Simulation summary

HSE predicts that Ge-doped monoclinic Hf0.75Zr0.25O2 (P21/c) with 6.25% of cation sites substituted (stress-free, one quasi-random Hf23Zr7Ge2O64 cell) (remark: not checked against measurements) has a shortest cell edge in the pseudocubic setting of 5.114 Å, a length of the middle pseudocubic axis of 5.129 Å and a longest pseudocubic lattice constant of 5.333 Å.
DFT-LDA gives lutetium-doped Hf0.5Zr0.5O2 in the polar Pca2_1 phase, Lu on 6.25% of cation sites with compensating V_O on 1.56% of O sites (clamped to the polar phase's (001) plane at 0% biaxial strain, in its own lowest orientation, one quasi-random Hf15Zr15Lu2O63 cell) (remark: not checked against measurements) a shortest cell edge in the pseudocubic setting of 5.007 Å, a length of the middle pseudocubic axis of 5.037 Å and a longest pseudocubic lattice constant of 5.201 Å.
r²SCAN predicts that HfO2 + 6.25 at.% Pr (cation basis), orthorhombic Pbca, antipolar, with 1.56% of O sites empty to balance the dopant charge (stress-free, one quasi-random Hf30Pr2O63 cell) (remark: not checked against measurements) has a shortest cell edge in the pseudocubic setting of 5.052 Å, a length of the middle pseudocubic axis of 5.103 Å and a longest pseudocubic lattice constant of 5.256 Å.
r2SCAN+rVV10 gives Ce:Hf0.5Zr0.5O2 in the antipolar Pbca phase, 6.25 cation% Ce (clamped to the polar phase's (001) plane at +3% biaxial strain, in its own lowest orientation, one quasi-random Hf15Zr15Ce2O64 cell) (remark: not checked against measurements) a shortest cell edge in the pseudocubic setting of 4.917 Å, a length of the middle pseudocubic axis of 5.219 Å and a longest pseudocubic lattice constant of 5.428 Å.
r2SCAN+rVV10 predicts that Y-V co-doped Pbcn HfO2 (6.25 cat.% Y, 6.25 cat.% V) (stress-free, one quasi-random Hf28Y2V2O64 cell) (remark: not checked against measurements) has a shortest cell edge in the pseudocubic setting of 4.912 Å, a length of the middle pseudocubic axis of 5.182 Å and a longest pseudocubic lattice constant of 5.699 Å.
DFT-LDA predicts that antipolar orthorhombic (Pbca) HfO2 with Mg on 3.12% of the cation sites and Ta on 6.25% of the cation sites (stress-free, one quasi-random Hf29Ta2MgO64 cell) (remark: not checked against measurements) has a shortest cell edge in the pseudocubic setting of 4.937 Å, a length of the middle pseudocubic axis of 4.993 Å and a longest pseudocubic lattice constant of 5.166 Å.
GGA-PBEsol gives tetragonal-phase Hf0.5Zr0.5O2 (P42/nmc) with substitutional nitrogen on 3.12% of the anion sublattice and 1.56% of oxygen sites left empty as compensating vacancies (clamped to the polar phase's (111) plane at 0% biaxial strain, in its own lowest orientation, one quasi-random Hf16Zr16O61N2 cell) (remark: not checked against measurements) a shortest cell edge in the pseudocubic setting of 5.066 Å, a length of the middle pseudocubic axis of 5.076 Å and a longest pseudocubic lattice constant of 5.156 Å.
r2SCAN+rVV10 predicts that Hf0.75Zr0.25O2 + 12.5 at.% La (cation basis), orthorhombic Pbca, antipolar, with 3.12% of O sites empty to balance the dopant charge (stress-free, one quasi-random Hf21Zr7La4O62 cell) (remark: not checked against measurements) has a shortest cell edge in the pseudocubic setting of 5.065 Å, a length of the middle pseudocubic axis of 5.150 Å and a longest pseudocubic lattice constant of 5.287 Å.
r²SCAN gives t-ZrO2 (P42/nmc) doped with N and H at 1.56% and 1.56% of the anion positions, respectively (stress-free, Zr32O62NH cell) (remark: not checked against measurements) a shortest cell edge in the pseudocubic setting of 5.092 Å, a length of the middle pseudocubic axis of 5.094 Å and a longest pseudocubic lattice constant of 5.223 Å.
GGA-PBEsol predicts that polar orthorhombic (Pca21) Hf0.5Zr0.5O2 with Ba on 3.12% of the cation sites and compensating vacancies on 1.56% of the O sites (clamped to the polar phase's (001) plane at -2% biaxial strain, in its own lowest orientation, one quasi-random Zr16Hf15BaO63 cell) (remark: not checked against measurements) has a shortest cell edge in the pseudocubic setting of 4.936 Å, a length of the middle pseudocubic axis of 5.157 Å and a longest pseudocubic lattice constant of 5.281 Å.
r2SCAN+rVV10 predicts that monoclinic (P21/c) HfO2 with Mg on 3.12% of the cation sites, compensating vacancies on 1.56% of the O sites and uncompensated vacancies on 3.12% of the O sites (stress-free, one quasi-random Hf31MgO61 cell) (remark: not checked against measurements) has a shortest cell edge in the pseudocubic setting of 5.089 Å, a length of the middle pseudocubic axis of 5.171 Å and a longest pseudocubic lattice constant of 5.244 Å.
GGA-PBEsol predicts that antipolar orthorhombic (Pbca) Hf0.5Zr0.5O2 with Sc on 12.5% of the cation sites and compensating vacancies on 3.12% of the O sites (clamped to the polar phase's (111) plane at +2% biaxial strain, in its own lowest orientation, one quasi-random Hf14Zr14Sc4O62 cell) (remark: not checked against measurements) has a shortest cell edge in the pseudocubic setting of 5.059 Å, a length of the middle pseudocubic axis of 5.116 Å and a longest pseudocubic lattice constant of 5.239 Å.
r²SCAN gives tetragonal (P42/nmc) ZrO2 co-doped with 9.38 at.% Ga and 9.38 at.% V (cation basis) (stress-free, one quasi-random Zr26Ga3V3O64 cell) (remark: not checked against measurements; the tetragonal cell is distorted, and is tetragonal only on average) a shortest cell edge in the pseudocubic setting of 5.051 Å, a length of the middle pseudocubic axis of 5.071 Å and a longest pseudocubic lattice constant of 5.301 Å.
DFT-LDA predicts that antipolar orthorhombic (Pbca) HfO2 co-doped with 6.25 cat.% La and 6.25 cat.% Ta (clamped to the polar phase's (001) plane at 0% biaxial strain, in its own lowest orientation, one quasi-random Hf28La2Ta2O64 cell) (remark: not checked against measurements) has a shortest cell edge in the pseudocubic setting of 4.991 Å, a length of the middle pseudocubic axis of 5.017 Å and a longest pseudocubic lattice constant of 5.203 Å.
r2SCAN+rVV10 predicts that vacancy-compensated Sr-doped Hf0.5Zr0.5O2 (monoclinic, P21/c) with 6.25% Sr on cation sites and 3.12% vacancies on O sites (clamped to the polar phase's (001) plane at +2% biaxial strain, in its own lowest orientation, one quasi-random Hf15Zr15Sr2O62 cell) (remark: not checked against measurements) has a shortest cell edge in the pseudocubic setting of 5.146 Å, a length of the middle pseudocubic axis of 5.152 Å and a longest pseudocubic lattice constant of 5.380 Å.
r²SCAN gives Hf0.25Zr0.75O2 + 12.5 at.% Ga (cation basis), orthorhombic Pbca, antipolar, with 3.12% of O sites empty to balance the dopant charge (stress-free, one quasi-random Zr21Hf7Ga4O62 cell) (remark: not checked against measurements) a shortest cell edge in the pseudocubic setting of 5.044 Å, a length of the middle pseudocubic axis of 5.076 Å and a longest pseudocubic lattice constant of 5.198 Å.
DFT-LDA gives vacancy-compensated Ba-doped HfO2 (monoclinic, P21/c) with 6.25% Ba on cation sites and 3.12% vacancies on O sites (clamped to the polar phase's (001) plane at -2% biaxial strain, in its own lowest orientation, one quasi-random Hf30Ba2O62 cell) (remark: not checked against measurements; the monoclinic phase is strongly distorted) a shortest cell edge in the pseudocubic setting of 4.873 Å, a length of the middle pseudocubic axis of 5.121 Å and a longest pseudocubic lattice constant of 5.390 Å.
r2SCAN+rVV10 gives HfO2 + 6.25 at.% Ho (cation basis), orthorhombic Pbca, antipolar, with 1.56% of O sites empty to balance the dopant charge (stress-free, one quasi-random Hf30Ho2O63 cell) (remark: not checked against measurements) a shortest cell edge in the pseudocubic setting of 5.023 Å, a length of the middle pseudocubic axis of 5.068 Å and a longest pseudocubic lattice constant of 5.235 Å.
GGA-PBEsol gives ZrO2 + 6.25 at.% Er (cation basis), orthorhombic Pbca, antipolar, with 1.56% of O sites empty to balance the dopant charge (clamped to the polar phase's (001) plane at -2% biaxial strain, in its own lowest orientation, one quasi-random Zr30Er2O63 cell) (remark: not checked against measurements) a shortest cell edge in the pseudocubic setting of 4.963 Å, a length of the middle pseudocubic axis of 5.159 Å and a longest pseudocubic lattice constant of 5.269 Å.
r²SCAN gives polar orthorhombic (Pca21) ZrO2 with La on 6.25% of the cation sites and Nb on 6.25% of the cation sites (clamped to the polar phase's (001) plane at +2% biaxial strain, in its own lowest orientation, one quasi-random Zr28La2Nb2O64 cell) (remark: not checked against measurements) a shortest cell edge in the pseudocubic setting of 5.056 Å, a length of the middle pseudocubic axis of 5.211 Å and a longest pseudocubic lattice constant of 5.418 Å.
r²SCAN predicts that antipolar orthorhombic (Pbca) Hf0.75Zr0.25O2 with Ba on 6.25% of the cation sites and compensating vacancies on 3.12% of the O sites (stress-free, one quasi-random Hf23Zr7Ba2O62 cell) (remark: not checked against measurements) has a shortest cell edge in the pseudocubic setting of 5.017 Å, a length of the middle pseudocubic axis of 5.134 Å and a longest pseudocubic lattice constant of 5.289 Å.
GGA-PBEsol gives yttrium-doped HfO2 in the polar Pca2_1 phase, Y on 12.5% of cation sites with compensating V_O on 3.12% of O sites (clamped to the polar phase's (001) plane at 0% biaxial strain, in its own lowest orientation, one quasi-random Hf28Y4O62 cell) (remark: not checked against measurements) a shortest cell edge in the pseudocubic setting of 5.055 Å, a length of the middle pseudocubic axis of 5.106 Å and a longest pseudocubic lattice constant of 5.239 Å.
r²SCAN gives antipolar orthorhombic (Pbca) ZrO2 with S on 6.25% of the anion sites (stress-free, Zr32O60S4 cell) (remark: not checked against measurements) a shortest cell edge in the pseudocubic setting of 5.095 Å, a length of the middle pseudocubic axis of 5.155 Å and a longest pseudocubic lattice constant of 5.351 Å.
r2SCAN+rVV10 predicts that non-polar orthorhombic (Pbcn) HfO2 with Al on 12.5% of the cation sites and compensating vacancies on 3.12% of the O sites (clamped to the polar phase's (001) plane at -2% biaxial strain, in its own lowest orientation, one quasi-random Hf28Al4O62 cell) (remark: not checked against measurements) has a shortest cell edge in the pseudocubic setting of 4.874 Å, a length of the middle pseudocubic axis of 5.143 Å and a longest pseudocubic lattice constant of 5.621 Å.